{"compound": "In4SeS3", "space_group": "P3m1, no. 156", "method": "PBE+D3(BJ)", "ΔE_f [eV/atom]": -0.55}
{"compound": "PtNi3SnSi", "space_group": "P3m1", "method": "PBE", "remark": "doubtful: it includes the strain energy of another functional's geometry", "ΔE_f [eV/atom]": -0.28}